crystal	space group	system	functional	remark	density of states within about 0.4 eV of the Fermi level [states/eV per atom]
orthorhombic Cu2GeSe3	Imm2	Au substituting for Ge, 1 in 5	DFT (PBEsol)	doubtful: it relaxed to a cell whose proportions differ from the given one's by over 8%	0.314
Nb3Ru4Ga	R-3m, no. 166	neutral missing Nb atom (V_Nb) (14-fold site), 32-atom supercell	optPBE-vdW	-	0.620